Simulation summary

When the recoil ejection of SiF from the surface of Cl-passivated Si(100)-2×1 (one Cl on every dimer atom) after Cl-to-F exchange at an areal density of 3.4 nm⁻² (kick along the outward normal to the group SiF as a whole, which has 3 Si-Si bonds to the surface and whose Si lies 1.93 Å below the highest atom, 1.18 nm² cell at 0 K) is calculated with r2SCAN+rVV10 on r2SCAN geometries (remark: the same calculation in r2SCAN missed its lab check on differences between elements' cohesive energies), the single-point removal energy of neutral SiF with no geometry optimization is 6.50 eV.